Simulation summary

[HSE06] cesium bismuth indium chloride Cs2BiInCl6 (space group Fm-3m): calculated band gap = 1.3 eV
[r²SCAN] BeHBO3 (space group Cc): volume = 7 Å³/atom